## AgY3Ca3S8 in R-3m
DFT (r2SCAN) results
cell volume per atom: 23.3 Å³ per atom

## SrCa2PbBr8 in P2/m
r2SCAN+rVV10 results
cell volume per atom: 34.3 Å³ per atom

## CuPdEuP2 in I-4m2
DFT (r2SCAN) results
cell volume per atom: 16.5 Å³ per atom

## PuU4O10 in R-3m
r2SCAN+U results
cell volume per atom: 13.6 Å³ per atom

## GaCuBa2 in R3m
r2SCAN+rVV10 results
cell volume per atom: 37.9 Å³ per atom

## Na3VO2(HIO6)·5H2O in P-1
r2SCAN+rVV10 results
cell volume per atom: 9.6 Å³ per atom

## Ir5RhHf6 in C2/m
DFT (r2SCAN) results
cell volume per atom: 17.8 Å³ per atom

## AgYO in Cmce
DFT (r2SCAN) results
cell volume per atom: 18.4 Å³ per atom

## Sc4CO3 in Pm-3m
DFT (r2SCAN) results
cell volume per atom: 11.4 Å³ per atom

## Ca12Co7ScO24 in C2
r2SCAN+U results
cell volume per atom: 11.3 Å³ per atom

## Ag6TlF12 in R-3
DFT (r2SCAN) results
cell volume per atom: 15.1 Å³ per atom

## DyCo6Ge6 in P6/mmm
DFT (r2SCAN) results
cell volume per atom: 13.3 Å³ per atom

## BaNiRhSb2 in I-4m2
DFT (r2SCAN) results
cell volume per atom: 24.1 Å³ per atom

## C26H24CoF2N8O10 in P-1
r2SCAN+rVV10 results
cell volume per atom: 9.2 Å³ per atom

## Pd2HfMg2 in Cmmm
DFT (r2SCAN) results
cell volume per atom: 19.6 Å³ per atom

## SnCaCs2Br6 in Fm-3m
r2SCAN+rVV10 results
cell volume per atom: 37.8 Å³ per atom